r²SCAN gives Mg2MoRh3 (space group P4/mmm) a small-sphere absorption in water over the 400–700 nm range of 14 μm²/μm³ and a small-sphere absorption in water over the 700–1350 nm range of 4.0 μm²/μm³.
r2SCAN+rVV10 gives Sr3Ga2P4 (space group Pnnm, orthorhombic) a m_e* of 0.35 m₀.